DFT results

r2SCAN+rVV10 predicts that CaIr2Ge2 (space group I4/mmm) has a net magnetization of 0.00 μ_B/atom.